Calculations on gaseous LaCl2(NEtMe)⁻ (doublet, anion of: dichloro(ethylmethylamido)lanthanum) with ωB97X-D3(BJ) yield a r(La-Cl) (center to ligand) of 2.693 angstrom, a d(La–N) of 2.311 angstrom, an angle subtended at La by two Cl atoms of 116 deg, a min ∠Cl-La-N of 109 deg and a maximum Cl–La–N valence angle of 114 deg. Calculations on the reaction HCOO* → HCO* + O* on W(110) with optB88-vdW//rev-vdW-DF2 (remark: not checked against measurements) yield a reaction energy with each species adsorbed separately of -1.65 eV. Calculations on P21/c monoclinic Hf0.5Zr0.5O2 with 6.25% Al and 6.25% Ga cation-site substitution and 3.12% compensating O-site vacancies (stress-free, one quasi-random Hf14Zr14Al2Ga2O62 cell) with LDA yield a direction-averaged clamped-strain static permittivity of 17.7, a lowest eigenvalue of the clamped static dielectric tensor of 15.4, an intermediate principal value of the clamped static dielectric tensor of 18.0 and a maximum principal value of the clamped static dielectric tensor (constant strain) of 19.6. Calculations on the reaction O-Hf(C5H5)(NMe2)2* + NH3 → O-Hf(C5H5)(NH2)(NMe2)* + HNMe2 (co-reactant's ligand exchange; following O-H* + HfCp(NMe2)3 → O-Hf(C5H5)(NMe2)2* + HNMe2; the grafted Hf is bonded to one O of the surface) on silanol-terminated SiO2(101) in the α-cristobalite structure, α_OH = 4.9 OH/nm² (single silanols only) (1.63 nm² cell) with HSE06-D3(BJ)//r²SCAN+rVV10 (remark: not checked against measurements) yield an E_ads of the unreacted molecule (negative = bound) of -0.73 eV and a reaction energy for the lowest-energy site found, between separated reactants and separated products of -0.07 eV. Calculations on gaseous GeH(OH)2⁺ (singlet, cation of: hydridodihydroxogermanium) with ωB97X-D3(BJ) yield a Hirshfeld charge on Ge of 0.91 e, a Hirshfeld charge of the lone H atom attached to the central Ge atom of 0.08 e and a Hirshfeld partial charge of each hydroxide ligand of 0.00 e. Calculations on Zr in place of Al at the 180° domain wall on (11-20) in wurtzite AlN (the armchair inversion boundary, charge +1, one defect per 107 Å² of wall) with r²SCAN+rVV10 (remark: not checked against measurements; uncorrected for its images' field, which can attract the wall) yield a defect-to-DW binding energy (positive means attraction) of 0.037 eV and an absolute domain-to-domain energy difference of the defect of 0.000 eV. Calculations on tetragonal ZrO2:In,Nb (P42/nmc, 3.12% In and 3.12% Nb relative to all cations) (stress-free, one quasi-random Zr30InNbO64 cell) with r²SCAN+rVV10 yield an effective coordination number of indium of 6.1, an average length of bonds to In of 2.182 angstrom, an effective coordination number of zirconium of 6.6, an average length of bonds to Zr of 2.153 angstrom, an effective coordination number of niobium of 4.3 and an average length of bonds to Nb of 1.926 angstrom. With rev-vdW-DF2, we obtain for the reaction SiBr2* → SiBr* + Br* on Si-terminated C54-TiSi2(111) precovered with 17.6 Si per nm² (1.36 nm² cell) (remark: this method missed its lab check on clean surfaces' barriers; the layer has a lower arrangement that the search missed; the barrier may be far too high, as the path may not begin at the reactant's lowest pose; the surface itself rearranges; the layer rearranges into a lower form than its reference; the search may have missed a lower arrangement of the layer) a transition-state energy referenced to the vapour-phase reactant of -2.45 eV. Calculations on P on Mo's site in free-standing monolayer 2H-MoTe2 with rev-vdW-DF2 (remark: a lower bound, as the guest's own compounds aren't counted; not checked against measurements) yield a formation energy of the defect in its neutral state, Mo-rich, with P from black P of 2.94 eV and a formation energy of the defect in its neutral state, Te-rich, with P from black P of 2.41 eV. With PBE0-D3(BJ), we obtain for the gas-phase reaction HfBr4 + H2S → HfBr3(SH) + HBr a modulus of the imaginary harmonic frequency of the transition structure of 93 cm^-1, a S···H separation in the TS structure for the bond undergoing scission of 1.914 angstrom, a Hf···Br separation in the TS structure for the bond undergoing scission of 3.033 angstrom, a transition-state Br-H bond length (bond being formed) of 1.533 angstrom and a transition-state Hf-S bond length (bond being formed) of 2.513 angstrom. Calculations on an O atom (bonded to 3 In at 2.10 to 2.13 Å) in In2O3 in the amorphous phase (defect-free, quenched sample 1) with LAK on r²SCAN geometries (remark: such values missed their lab check; a learned potential made the glass) yield a C_Q (e²qQ/h) of ¹⁷O of 3.97 MHz. With r²SCAN+rVV10//rev-vdW-DF2, we obtain for an adlayer of atomic C on Sc/Si-terminated ScSi(010) (axes c < a < b) (1.16 nm² cell) (remark: not checked against measurements; the surface itself rearranges; lies above a mixture of thinner and denser layers in rev-vdW-DF2) an adlayer formation energy per adsorbate at 6.9/nm², with gaseous CH4 and H2 as reference states of 2.31 eV and an adlayer formation energy per adsorbate at 8.6/nm², with gaseous CH4 and H2 as reference states of 2.23 eV. Calculations on an O atom (bonded to 2 Si at 1.62 Å with an angle of 147°; 1.6 Å from the defect's centre; 1.9 Å into the amorphous SiO2 from the interface) at a Si dangling bond (backed by two O and one Si) (charge 0; spin moment 1 μB; 1.4 Å into the amorphous SiO2 from the interface) in a stack of SiO2/strained-Si0.75Ge0.25(110) (in-plane lattice constant of Si) with r²SCAN ΔSCF on HSE06 geometries (remark: atoms' shifts narrowly missed their lab check; one small model of the interface; the mean of any spin-split line) yield a ΔE_B(O 1s) relative to the same atom in the defect-free system of -0.09 eV. With r²SCAN+rVV10, we obtain for MoO2Cl2 over a complete fcc-hollow H adlayer on Ru(0001) (coverage 0.99 per nm², intact) a d_min(O_ads···Ru_surf), nonbonded of 3.33 angstrom, a largest Mo-O bond length change, adsorbed minus free molecule of 0.006 angstrom and a largest Mo-Cl bond length change, adsorbed minus free molecule of 0.002 angstrom. With harmonic transition-state theory on r²SCAN+rVV10//rev-vdW-DF2, we obtain for the surface reaction H2O(ads) + I(ads) → HI(ads) + OH(ads) on Al/Rh-terminated RhAl(110) (remark: the same calculation in rev-vdW-DF2 missed its lab check on barriers) a log10 of the site-normalized forward rate constant in s⁻¹ at unit coverages, 200 °C of -0.4, a log10 of the site-normalized forward rate constant in s⁻¹ at unit coverages, 300 °C of 1.8, a log10 of the site-normalized forward rate constant in s⁻¹ at unit coverages, 400 °C of 3.4 and a log10 k_b (s⁻¹ per site, unit coverages) at 300 °C of 12.1. With B3LYP-D4/C-PCM with 12 explicit outer waters, we obtain for aqueous [Ga(NH3)2(OH)(H2O)3]²⁺ (octahedral, singlet) an average Ga–NH3 bond length of 2.066 angstrom, an average Ga–OH bond length of 1.937 angstrom, a mean gallium–oxygen distance for inner-sphere water ligands of 2.059 angstrom, a n_HB donated to outer-shell waters of 8 and a number of hydrogen bonds donated to the solute by outer-shell water molecules of 2.